(210)-oriented Ti2CaSrO6 surface in Pmc21 | r2SCAN meta-GGA | specific surface energy 1.23 J/m²
Nb3Zr in Immm | r2SCAN meta-GGA | magnetization M 0.00 μB/atom
(2-1-11)-oriented Ni7Fe2 surface in P-31m | r2SCAN meta-GGA | E_vac − EF 4.96 eV
bridgmanite (MgSiO3) in Pnma | r2SCAN meta-GGA | largest principal value of the r2SCAN BTE lattice thermal conductivity tensor at 300 K 16.50 W/m-K